Simulation summary

| Formula | Space group | Functional | Shear modulus [GPa] | Young's modulus [GPa] | experiment |
|---|---|---|---|---|---|
| zincblende lithium bromide | - | r2SCAN+rVV10 | 7 | 19 | LiBr (NaCl structure, Fm-3m): Young's modulus = 37.67 GPa (polycrystal, 298 K, Voigt-Reuss-Hill average of single-crystal constants, from single-crystal elastic constants); LiBr (rock salt, Fm-3m): shear modulus = 15.06 GPa (295 K, Hill average of single-crystal elastic constants, ultrasonic pulse) |
| Zn$_3$BeAl$_8$O$_{16}$ (zinc beryllium aluminum oxide) | P$\bar{4}$m2, no. 115 | r²SCAN | 117 | 296 | - |
| Cs2(SH)(SeH) | P42/m | r2SCAN+rVV10 | 11 | 27 | - |
| Ta$_2$Ru$_4$SnGe (tantalum ruthenium tin germanide) | P4/mmm, no. 123 | r²SCAN | 98 | 260 | - |
| RbAg(OH)$_4$ | C2/m, no. 12 | r2SCAN+rVV10 | 12 | 33 | - |
| LaZr$_4$(CN$_2$)$_2$N$_5$ | R3m, no. 160 | r²SCAN | 27 | 78 | - |
| PdPt$_3$Sc$_4$O$_{14}$ (palladium platinum scandium oxide) | Pmna, no. 53 | r²SCAN | 115 | 294 | - |
| Mg$_2$AlGe$_2$P$_5$ | P2$_1$, no. 4 | r²SCAN | 37 | 96 | - |
| Hg4Zn3BeSe8 | P2221 | r2SCAN+rVV10 | 22 | 59 | - |
| Ni$_3$Al$_2$Si (nickel aluminum silicide) | P$\bar{3}$m1, no. 164 | r²SCAN | 77 | 204 | - |
| ScTi$_3$Ru$_6$Si$_2$ (scandium titanium ruthenium silicide) | Immm, no. 71 | r²SCAN | 106 | 277 | - |
| Ba$_2$CrS$_4$ (barium chromium sulfide) | P2$_1$/m, no. 11 | r²SCAN | 17 | 42 | - |
| Nd2SmPa3O12 | P-3m1 | r²SCAN | 89 | 232 | - |
| Mg$_8$MoCd$_8$Sn$_{15}$As$_{32}$ | P$\bar{4}$, no. 81 | r2SCAN+rVV10 | 24 | 64 | - |
| TlPd$_2$O$_4$ (thallium palladium oxide) | I4$_1$/a, no. 88 | r²SCAN | 55 | 146 | - |
| HoCoSi (holmium cobalt silicide) | Pnma, no. 62 | r²SCAN | 64 | 158 | - |